| formula | symmetry | system | functional | result |
|---|---|---|---|---|
| WSeS | C2/m, No. 12 | 2D form, 2 layers | HSE06@PBE | EA 3.40 eV |
| CdCaBr4 | P2/m, No. 10 | - | HSE06@PBE | calculated bandgap energy 4.13 eV |